Formula; Symmetry; System; Theory; Remark; Result; experimental value
In2Al3Sb2As3; #160; -; LAK; -; hole conductivity effective mass (directional harmonic mean) 0.198 m_0; -
CdMg6Se3Te4; R3m; -; DFT (LDA); -; hole conductivity effective mass (directional harmonic mean) 0.342 m_0; -
Sc5In2N7; I4/mmm; +1% biaxial strain in the (110) plane; DFT-PBE; doubtful: the gap is so narrow that the bands may be inverted; hole conductivity effective mass (directional harmonic mean) 0.383 m_0; -
HfSn2SiO8; #47; -1% biaxial strain parallel to (001); DFT-PBE; -; hole conductivity effective mass (directional harmonic mean) 2.209 m_0; -
Ga4Se3Te3; #6; -; DFT-r2SCAN; doubtful: the gap is so narrow that the bands may be inverted; hole conductivity effective mass (directional harmonic mean) 0.361 m_0; -
GeSi2O6; #5; +0.75% [001] uniaxial strain; DFT-r2SCAN; doubtful; hole conductivity effective mass (directional harmonic mean) 3.640 m_0; -
BaSrTi2O6; #123; lattice parameters set to BaSrHf2O6 values; MS2; doubtful; hole conductivity effective mass (directional harmonic mean) 1.318 m_0; -
GaAl2Sb3; Imm2; +2% uniaxial strain along [010]; DFT-PBE; -; "hole conductivity effective mass (directional harmonic mean) 0.114 m_0; ΔE vs. the undeformed cell 2.739 meV atom⁻¹; tension-positive uniaxial stress 1.450 GPa"; -
HgZnS2; #156; +2% biaxial strain parallel to (11-20); DFT-PBEsol; doubtful: the gap is so narrow that the bands may be inverted; hole conductivity effective mass (directional harmonic mean) 0.119 m_0; -
Pb2InTaO6; P4/mmm; -; r2SCAN+rVV10; doubtful; hole conductivity effective mass (directional harmonic mean) 0.666 m_0; -
Mg3PbF8; #221; -; DFT-PBE; -; hole conductivity effective mass (directional harmonic mean) 1.997 m_0; -
ferroelectric LiNbO3; R3c; -1% uniaxial strain along [1-100]; DFT-PBEsol; -; "hole conductivity effective mass (directional harmonic mean) 1.829 m_0; ΔE vs. the undeformed cell 0.584 meV atom⁻¹; tension-positive uniaxial stress -1.725 GPa"; -
Y2Al3BN6; #8; -; DFT-PBE; doubtful; hole conductivity effective mass (directional harmonic mean) 3.639 m_0; -
corundum-type Rh2O3; -; -; DFT-PBEsol; -; hole conductivity effective mass (directional harmonic mean) 2.096 m_0; -
Al3As2Sb; I-4m2; +1.5% uniaxial strain along [001]; DFT-PBE; -; "hole conductivity effective mass (directional harmonic mean) 0.193 m_0; ΔE vs. the undeformed cell 1.131 meV atom⁻¹; tension-positive uniaxial stress 0.987 GPa"; -
Pb3Zr2TiO9; Amm2; -1.5% biaxial strain in the (100) plane; r2SCAN+rVV10; -; "hole conductivity effective mass (directional harmonic mean) 0.571 m_0; ΔE vs. the undeformed cell 4.735 meV atom⁻¹; half-trace of the in-plane stress tensor (compression negative) -3.842 GPa"; -
YScGaN3; #156; +0.75% biaxial strain parallel to (0001); DFT-PBE; -; "hole conductivity effective mass (directional harmonic mean) 0.606 m_0; ΔE vs. the undeformed cell 1.601 meV atom⁻¹; half-trace of the in-plane stress tensor (compression negative) 2.973 GPa"; -
Sn2SiGeO8; Immm; +3% biaxial strain in the (001) plane; DFT-r2SCAN; -; hole conductivity effective mass (directional harmonic mean) 1.455 m_0; -
WMo3S4Se4; #156; [11-20]–[1-100] shear strain: +3.6%; rev-vdW-DF2; doubtful: the gap is so narrow that the bands may be inverted; hole conductivity effective mass (directional harmonic mean) 1.132 m_0; -
orthorhombic MgSiN2; #33; -1% biaxial strain parallel to (010); RPBE; -; hole conductivity effective mass (directional harmonic mean) 1.429 m_0; -
Cs2InBiF6; Fm-3m; -; DFT-PBEsol; -; hole conductivity effective mass (directional harmonic mean) 0.297 m_0; -
MgPbO2; P4/nmm; -; DFT-r2SCAN; -; hole conductivity effective mass (directional harmonic mean) 1.093 m_0; -
24R-SiC; R3m; +2% biaxial strain in the (0001) plane; mBJ; -; hole conductivity effective mass (directional harmonic mean) 0.525 m_0; unstrained SiC (6H, P63mc): hole mass 1 m_e (single overall value)
BaAg2O2; #141; lattice parameters set to SrAg2O2 values; DFT-r2SCAN; -; hole conductivity effective mass (directional harmonic mean) 0.560 m_0; -